First-principles data

a-GaZnO (Ga:Zn = 1:2), Zn atom (bonded to 4 O; 3.84 Å from the defect) (the higher in coupling of 2 such) at an O vacancy (charge 0; the missing O was bonded to 4 Zn; nearest metals Zn at 1.5 Å, Zn at 1.6 Å, Zn at 1.9 Å, Zn at 2.2 Å and Zn at 3.1 Å)
functional: HSE06 on r²SCAN geometries
remark: such values missed their lab check; a learned potential made the glass
quadrupole coupling C_Q of ⁶⁷Zn: 29.6 MHz